the reaction Ru(EtCp)(dmpd)* → Ru(CH3C(CH)CHC(CH2)CH3)(EtCp)* + H* on Ru(0001) precovered with 1.3 dmpd per nm² (1.59 nm² cell, dmpd: 2,4-dimethylpentadienyl) was studied in r2SCAN+rVV10//rev-vdW-DF2 (remark: the same calculation in rev-vdW-DF2 missed its lab check on clean surfaces' barriers), where its activation barrier from the adsorbed reactant equals 0.59 eV. Within RPBE//rev-vdW-DF2, the reaction CH3NH* → CH3* + NH* on Mo(110) is found to have an activation barrier from the adsorbed reactant of 1.34 eV.